Computed values

conversion of adsorbed Ir(CH2CHCH2)3 and adsorbed hydrogen into adsorbed Ir(CH2CHCH2)2 and adsorbed CH3CHCH2 on Al/Ir-terminated IrAl(110) | rev-vdW-DF2 (remark: this method missed its lab check; only an estimate, as no saddle converged) | E_TS − E_IS, with the reactants adsorbed separately as the initial state: 0.94 eV
surface reaction N2H4(ads) + Br(ads) → NH2NH(ads) + HBr(ads) on Mo(321) | RPBE//rev-vdW-DF2 (remark: a lower path, on which other bonds change too, may exist) | E_TS − E_IS, with the reactants adsorbed separately as the initial state: 2.16 eV
formation of CH4* and Pt* from Pt(CH3)* and H* on the Si-terminated (011) surface of PtSi (lattice constants b < a < c) | r2SCAN+rVV10//rev-vdW-DF2 (remark: the same calculation in rev-vdW-DF2 missed its lab check; the saddle is only one stage's, and another may be higher; DFT didn't follow the whole path) | E_TS − E_IS, with the reactants adsorbed separately as the initial state: 0.94 eV
surface reaction CH3C(CH)C(CH3)CHO(ads) + O(ads) → CH3C(C)C(CH3)CHO(ads) + OH(ads) on Ru(10-15) | RPBE//rev-vdW-DF2 | E_TS − E_IS, with the reactants adsorbed separately as the initial state: 1.15 eV